Compound, Space group, Theory, Result
yttrium zinc silicide Y3Zn9Si2, Immm, DFT-r2SCAN, real part of the relative permittivity at 633 nm 0.82; ε2 at 633 nm 24
Hf3Sn, I4/mmm, DFT-r2SCAN, "abs. cross section per particle volume (small sphere in water, 400–700 nm) 14 μm²/μm³; abs. cross section per particle volume (small sphere in water, 700–1350 nm) 5.4 μm²/μm³"